DFT (r2SCAN) run on amorphous mixed oxide of indium, gallium and zinc in the atomic proportions 10:1:1, In atom (bonded to 4 O; to 5 O without the defect; 2.66 Å from the defect) at an O vacancy holding one H (charge -1; as H on metal; the missing O was bonded to 2 In and 1 Ga; nearest metals Ga at 2.0 Å, In at 2.7 Å, In at 3.0 Å, In at 3.1 Å and In at 3.4 Å) (remark: not checked against measurements; a learned potential made the glass; it may ionize in a larger cell; metals trap two of the electrons, and in HSE06 such forms are almost never as stable as charge +1; includes a lasting rearrangement of the glass; without the cell's charged background, about 0.2 eV higher per unit of positive charge; with the core hole its sign may differ) finished: In 1s binding energy shift in the initial-state approximation, relative to the In mean in the pristine film = 0.73 eV, In 1s BE shift (initial state only, same atom, defective minus pristine) = 0.62 eV
DFT (r2SCAN) run on amorphous In-Ga-Zn oxide (In:Ga:Zn = 4:1:1), O atom (bonded to 3 In and 1 Ga; 2.98 Å from the defect) at an O vacancy holding one H (charge +1; as H on metal; the missing O was bonded to 1 In and 2 Ga; nearest metals Ga at 1.8 Å, In at 2.3 Å, Ga at 2.7 Å, In at 3.6 Å and In at 3.6 Å) (remark: not checked against measurements; a learned potential made the glass; without the cell's charged background, about 0.2 eV higher per unit of positive charge; with the core hole its sign may differ) finished: O 1s binding energy shift in the initial-state approximation, relative to the O mean in the pristine film = 0.26 eV, O 1s BE shift (initial state only, same atom, defective minus pristine) = 0.05 eV
r²SCAN-D4//ωB97X-D3(BJ) run on gas-phase dissociation BMe2(NH2) → BMe(NH2) + CH3 (remark: not checked against measurements) finished: bond cleavage energy at 0 K = 4.07 eV
transition-state theory on RPBE//r²SCAN+rVV10 run on Cu(111) bearing 1.1 terrace Br per nm², etch step *Cu + *Br → CuBr(g) (the Cu is an adatom, and takes Br from the terrace), surface area of 0.88 nm² per cell (remark: not checked against measurements; the products lie above the transition state) finished: log10(k/s⁻¹) for barrier crossing at 25 °C = 10.8, log10(k/s⁻¹) for barrier crossing at 250 °C = 11.5, log10(k/s⁻¹) for barrier crossing at 600 °C = 11.8
LAK ΔSCF on r²SCAN geometries run on TiN(111)/Hf0.5Zr0.5O2 (orthorhombic)/TiN(111) + 5.6 O/nm², Ti atom (bonded to 3 N at 2.07 to 2.10 Å and 2 O at 2.15 to 2.37 Å; 2.1 Å from the defect's centre; in the electrode's outer plane that the polarization points away from) at an O vacancy (1.3 Å outside the electrode's outer plane that the polarization points away from) in a stack (remark: atoms' shifts narrowly missed their lab check; one small model of the interface; the oxide has a head-to-head domain wall) finished: E_B(Ti 2p, with defect) − E_B(Ti 2p, same atom without defect) = -0.21 eV
PBE0-D3(BJ) run on gas-phase reaction PH2I → PH2 + I finished: bond strength as the dissociation enthalpy at T = 298 K = 212.2 kJ/mol, ΔS_rxn at 298 K and 1 bar = 118 J/(mol K)
r²SCAN+rVV10 run on one Li atom on free-standing monolayer 1H-WSe2 with a vacancy of one W and three of its Se neighbours (cut from the upper face), where it lands from above finished: Q_B(Li) = 0.88 e, m_Hirshfeld(Li) = 0.01 Bohr magnetons, total spin magnetic moment = 1 Bohr magnetons, r_min(Li–Se) = 2.44 angstrom, r_min(Li–W) = 2.83 angstrom
HISS + transition-state theory with r²SCAN prefactors run on H interstitial in amorphous In-Zn-O (In:Zn = 1:5) (remark: a learned potential made the glass; the activation energy is too high, to judge by measurements) finished: standard deviation across samples of the Arrhenius activation energy of defect diffusion, charge state +1, 100 to 400 °C = 0.18 eV
HSE06 on r²SCAN geometries run on glassy InGaZnO4, O atom (bonded to 2 In and 1 Zn; to 2 In, 1 Ga and 1 Zn without the defect; 3.66 Å from the defect) at interstitial H (charge -1; as a hydroxyl; nearest metals Ga at 2.4 Å, In at 2.6 Å, Ga at 2.7 Å, Zn at 2.8 Å and In at 3.3 Å) (remark: such values missed their lab check; a learned potential made the glass; it may ionize in a larger cell; metals trap two of the electrons, and in HSE06 such forms are almost never as stable as charge +1) finished: ¹⁷O NMR quadrupolar coupling parameter C_Q = 4.55 MHz
rev-vdW-DF2 run on the reaction Ta(HBr)(NH2)* → Ta(NH2)* + HBr* on N-terminated ε-TaN(10-11) (remark: this method missed its lab check) finished: activation energy from the adsorbed reactant = 0.48 eV
RPBE//r²SCAN+rVV10 run on Si(100) 2×1 with both atoms of every dimer bearing one H, etch step (*Si)2(*SiH)GeF + HF(g) → (*Si)(*SiH)GeF2 + *SiH (HF breaking the Ge-Si back bond; Ge in place of the reacting Si atom), surface area of 1.18 nm² per cell (remark: not checked against measurements) finished: ΔE_ads before reaction (negative if bound) = -0.19 eV, reaction energy relative to the separated reactants = 0.38 eV
hybrid DFT (HSE06) run on a Ga dangling bond (backed by three As) near the interface of HfO2 on GaAs(110), 0.9 Å into the GaAs from interface 2, the lower (110) face of GaAs against HfO2 (remark: one site in one model) finished: net spin magnetic moment in charge state +1 = 0.00 Bohr magnetons, shortest interatomic distance from the Ga atom to a bonded neighbour, As, charge state +1 = 2.415 angstrom, net atomic charge on the Ga atom from IAO population analysis, charge state +1 = 0.27 e